Computed values

Calculations on an O atom (bonded to 3 Ga; 3.20 Å from the defect) at interstitial H (charge -1; as H on metal; nearest metals Ga at 1.6 Å, Ga at 2.7 Å, Zn at 2.8 Å, Zn at 3.0 Å and Ga at 3.0 Å) in amorphous Ga-Zn oxide (Ga:Zn = 2:1) with r²SCAN (remark: not checked against measurements; a learned potential made the glass; usually not the lowest form at this charge; includes a lasting rearrangement of the glass; without the cell's charged background, about 0.2 eV higher per unit of positive charge; with the core hole its sign may differ) yield an O 1s binding energy shift in the initial-state approximation, relative to the O mean in the pristine film of 0.74 eV and an initial-state O 1s core-level binding energy shift relative to the same atom in the defect-free structure of 0.15 eV. With r²SCAN, we obtain for an O atom (bonded to 3 In and 1 Zn; 3.35 Å from the defect) at an O vacancy (charge 0; the missing O was bonded to 2 In, 1 Ga and 1 Zn; nearest metals Zn at 1.4 Å, In at 1.8 Å, In at 2.3 Å, Ga at 2.7 Å and Ga at 3.8 Å) in amorphous indium gallium zinc oxide with an atomic ratio of In:Ga:Zn = 2:3:1 (remark: not checked against measurements; a learned potential made the glass; with the core hole its sign may differ) an O 1s binding energy shift in the initial-state approximation, relative to the O mean in the pristine film of 0.26 eV and an initial-state O 1s core-level binding energy shift relative to the same atom in the defect-free structure of -0.08 eV. Calculations on an O atom (bonded to 3 In and 1 Zn; 3.24 Å from the defect) at interstitial H (charge -1; as H on metal; nearest metals Zn at 1.9 Å, In at 1.9 Å, Zn at 2.1 Å, Zn at 2.2 Å and In at 3.4 Å) in amorphous indium gallium zinc oxide with an atomic ratio of In:Ga:Zn = 2:1:3 with r²SCAN (remark: not checked against measurements; a learned potential made the glass; usually not the lowest form at this charge; includes a lasting rearrangement of the glass; without the cell's charged background, about 0.2 eV higher per unit of positive charge; with the core hole its sign may differ) yield an O 1s binding energy shift in the initial-state approximation, relative to the O mean in the pristine film of -0.05 eV and an initial-state O 1s core-level binding energy shift relative to the same atom in the defect-free structure of -0.31 eV. Calculations on an O atom (neighbours Ga at 1.86 Å (which has 3 O), Zn at 1.94 Å (4 O), In at 2.05 Å (6 O); 3.19 Å from the defect) at an O vacancy holding one H (charge -1; as H on metal; the missing O was bonded to 1 Ga and 2 Zn; nearest metals Zn at 1.4 Å, Ga at 1.8 Å, Zn at 2.0 Å, Zn at 3.4 Å and In at 3.6 Å) in amorphous indium gallium zinc oxide with an atomic ratio of In:Ga:Zn = 1:1:4 with r²SCAN (remark: not checked against measurements; a learned potential made the glass; it may ionize in a larger cell; metals trap two of the electrons, and in HSE06 such forms are almost never as stable as charge +1; without the cell's charged background, about 0.2 eV higher per unit of positive charge; with the core hole its sign may differ) yield an O 1s binding energy shift in the initial-state approximation, relative to the O mean in the pristine film of -0.75 eV and an initial-state O 1s core-level binding energy shift relative to the same atom in the defect-free structure of -0.39 eV. With r²SCAN, we obtain for an O atom (bonded to 1 In, 1 Ga and 1 Zn; 3.41 Å from the defect) at interstitial H (charge -1; as a hydroxyl; nearest metals Zn at 2.4 Å, Ga at 2.5 Å, In at 2.6 Å, Zn at 2.7 Å and Zn at 2.7 Å) in amorphous indium gallium zinc oxide with an atomic ratio of In:Ga:Zn = 1:4:1 (remark: not checked against measurements; a learned potential made the glass; it may ionize in a larger cell; metals trap two of the electrons, and in HSE06 such forms are almost never as stable as charge +1; without the cell's charged background, about 0.2 eV higher per unit of positive charge; with the core hole its sign may differ) an O 1s binding energy shift in the initial-state approximation, relative to the O mean in the pristine film of -0.48 eV and an initial-state O 1s core-level binding energy shift relative to the same atom in the defect-free structure of -0.46 eV. Calculations on an O atom (bonded to 3 In and 1 Ga; 2.78 Å from the defect) at interstitial H (charge -1; as a hydroxyl; nearest metals In at 2.6 Å, In at 2.6 Å, In at 2.6 Å, Ga at 2.8 Å and In at 2.9 Å) in amorphous indium-gallium oxide (2:1 In:Ga) with r²SCAN (remark: not checked against measurements; a learned potential made the glass; it may ionize in a larger cell; metals trap two of the electrons, and in HSE06 such forms are almost never as stable as charge +1; without the cell's charged background, about 0.2 eV higher per unit of positive charge; with the core hole its sign may differ) yield an O 1s binding energy shift in the initial-state approximation, relative to the O mean in the pristine film of 0.03 eV and an initial-state O 1s core-level binding energy shift relative to the same atom in the defect-free structure of -0.23 eV. Calculations on an O atom (bonded to 3 In; 3.23 Å from the defect) at interstitial H (charge +1; as a hydroxyl; nearest metals Ga at 2.4 Å, Zn at 2.7 Å, In at 2.7 Å, Ga at 2.8 Å and In at 3.2 Å) in amorphous indium gallium zinc oxide with an atomic ratio of In:Ga:Zn = 3:2:1 with r²SCAN (remark: not checked against measurements; a learned potential made the glass; without the cell's charged background, about 0.2 eV higher per unit of positive charge; with the core hole its sign may differ) yield an O 1s binding energy shift in the initial-state approximation, relative to the O mean in the pristine film of -0.17 eV and an initial-state O 1s core-level binding energy shift relative to the same atom in the defect-free structure of -0.05 eV. With r²SCAN, we obtain for an O atom (bonded to 1 Ga and 2 Zn; 2.61 Å from the defect) at an O vacancy holding one H (charge -1; as H on metal; the missing O was bonded to 1 Ga and 3 Zn; nearest metals Ga at 1.7 Å, Zn at 1.8 Å, Zn at 2.3 Å, Zn at 2.6 Å and Zn at 3.1 Å) in amorphous gallium-zinc oxide (1:5 Ga:Zn) (remark: not checked against measurements; a learned potential made the glass; it may ionize in a larger cell; metals trap two of the electrons, and in HSE06 such forms are almost never as stable as charge +1; without the cell's charged background, about 0.2 eV higher per unit of positive charge; with the core hole its sign may differ) an O 1s binding energy shift in the initial-state approximation, relative to the O mean in the pristine film of -0.12 eV and an initial-state O 1s core-level binding energy shift relative to the same atom in the defect-free structure of 0.27 eV. With r²SCAN, we obtain for an O atom (bonded to 3 Ga and 1 Zn; 2.65 Å from the defect) at an O vacancy holding two H (charge +2; as one H on metal and a hydroxyl; the missing O was bonded to 1 Ga and 3 Zn; nearest metals Zn at 1.8 Å, Zn at 1.9 Å, Ga at 2.2 Å, Zn at 2.9 Å and Ga at 3.3 Å) in amorphous indium gallium zinc oxide with an atomic ratio of In:Ga:Zn = 1:3:2 (remark: not checked against measurements; a learned potential made the glass; without the cell's charged background, about 0.2 eV higher per unit of positive charge; with the core hole its sign may differ) an O 1s binding energy shift in the initial-state approximation, relative to the O mean in the pristine film of 0.25 eV and an initial-state O 1s core-level binding energy shift relative to the same atom in the defect-free structure of -0.02 eV. With r²SCAN, we obtain for an O atom (bonded to 3 Ga; 3.76 Å from the defect) at an O vacancy (charge +2; the missing O was bonded to 3 Ga; nearest metals Ga at 1.8 Å, Ga at 2.3 Å, Ga at 2.4 Å, Ga at 2.5 Å and In at 3.5 Å) in amorphous In-Ga oxide (In:Ga = 1:5) (remark: not checked against measurements; a learned potential made the glass; without the cell's charged background, about 0.2 eV higher per unit of positive charge; with the core hole its sign may differ) an O 1s binding energy shift in the initial-state approximation, relative to the O mean in the pristine film of 0.71 eV and an initial-state O 1s core-level binding energy shift relative to the same atom in the defect-free structure of 0.20 eV. Calculations on an O atom (bonded to 2 Ga and 1 Zn; 3.19 Å from the defect) at an O vacancy with one H 2.2 Å away (charge -1; as H on metal; the missing O was bonded to 1 Ga and 3 Zn; the metals nearest to the vacant site are Zn at 1.5 Å, Zn at 1.9 Å, Zn at 2.1 Å, Ga at 2.3 Å and Ga at 3.4 Å) in amorphous gallium-zinc oxide (1:1 Ga:Zn) with r²SCAN (remark: not checked against measurements; a learned potential made the glass; the structure isn't a minimum in HSE06; metals trap two of the electrons; without the cell's charged background, about 0.2 eV higher per unit of positive charge; with the core hole its sign may differ) yield an O 1s binding energy shift in the initial-state approximation, relative to the O mean in the pristine film of -0.22 eV and an initial-state O 1s core-level binding energy shift relative to the same atom in the defect-free structure of -0.09 eV. With r²SCAN, we obtain for an O atom (bonded to 2 In and 1 Zn; 3.77 Å from the defect) at interstitial H (charge +1; as a hydroxyl; nearest metals Zn at 2.3 Å, In at 2.4 Å, In at 2.4 Å, In at 2.6 Å and In at 3.7 Å) in amorphous indium-zinc oxide (5:1 In:Zn) (remark: not checked against measurements; a learned potential made the glass; without the cell's charged background, about 0.2 eV higher per unit of positive charge; with the core hole its sign may differ) an O 1s binding energy shift in the initial-state approximation, relative to the O mean in the pristine film of -0.41 eV and an initial-state O 1s core-level binding energy shift relative to the same atom in the defect-free structure of 0.08 eV.